Calculated properties

With PBE0-D3(BJ)//ωB97X-D3(BJ), we obtain for dissociative electron attachment to gas-phase GeHF$_2$Cl yielding H⁻ and GeF$_2$Cl (remark: not checked against measurements) a minimum energy thermochemically required for the reaction at 0 K of 2.77 eV.
With PBE0-D3(BJ)//ωB97X-D3(BJ), we obtain for dissociative electron attachment to gas-phase WF(NH$_2$) yielding F⁻ and W(NH$_2$) (remark: not checked against measurements; a ground state's spin is unsure) a minimum energy thermochemically required for the reaction at 0 K of 2.74 eV.
With B2GP-PLYP-D3(BJ)//ωB97X-D3(BJ), we obtain for gas-phase dissociative attachment (e + TaF$_2$(NH$_2$) → NH$_2$ + TaF$_2$⁻) (remark: not checked against measurements; a ground state's spin is unsure) a minimum energy thermochemically required for the reaction at 0 K of 3.18 eV.
With B2GP-PLYP-D3(BJ)//ωB97X-D3(BJ), we obtain for the gas-phase dissociative ionization e⁻ + n-C3F7 → C3F6 + F⁺ + 2 e⁻ (parent molecule: heptafluoropropyl radical) (remark: not checked against measurements) a minimum energy thermochemically required for the reaction at 0 K of 19.85 eV.
Calculations on the gas-phase dissociative ionization e⁻ + TMDSO → (CH3)2SiHOSiH(CH2)CH3 + H⁺ + 2 e⁻ (parent molecule: 1,1,3,3-tetramethyldisiloxane) with B2GP-PLYP-D3(BJ)//ωB97X-D3(BJ) (remark: not checked against measurements) yield a minimum energy thermochemically required for the reaction at 0 K of 17.80 eV.
Calculations on the gas-phase dissociative ionization e⁻ + EtSH → C2H5 + SH⁺ + 2 e⁻ (parent molecule: ethanethiol) with PBE0-D3(BJ)//ωB97X-D3(BJ) (remark: not checked against measurements) yield a minimum energy thermochemically required for the reaction at 0 K of 13.41 eV.
With B2GP-PLYP-D3(BJ)//ωB97X-D3(BJ), we obtain for the gas-phase dissociative ionization e⁻ + SnMeCl → SnCl + CH3⁺ + 2 e⁻ (remark: not checked against measurements) a minimum energy thermochemically required for the reaction at 0 K of 12.10 eV.
Calculations on the gas-phase ion-pair formation e⁻ + RuCpMe(CO) → RuCp(CO)⁺ + CH3⁻ + e⁻ with ωB97M-V//ωB97X-D3(BJ) (remark: not checked against measurements) yield a minimum energy thermochemically required for the reaction at 0 K of 8.83 eV.